Computed values

We ran PBE+D3(BJ) on trigonal Al3 Ga5 S2 Se6 [No. 156] and found that its harmonic average of the effective mass of holes over crystal directions is 0.366 m₀.
When tetragonal B1 Hf1 Ir6 Zr1 [No. 99] is calculated with DFT (PBE), the lattice constant a is 4.099 Å, the lattice parameter c is 8.002 Å, the D_calc is 17.71 g/cm^3 and the mean nearest-neighbor separation is 2.389 Å.
When trigonal lanthanum indate [No. 156] is calculated with DFT (PBEsol), the D_calc is 7.034 g/cm^3, the mean nearest-neighbor separation is 2.256 Å, the lattice constant a is 3.736 Å, the lattice parameter c is 5.892 Å and the average In-site bond length (4 nearest neighbors) is 2.163 Å.
When CoAgAl2 [P3m1] is calculated with MACE-MPA-0 (machine-learned potential), the elastic stiffness constant C44 is 31.67 GPa.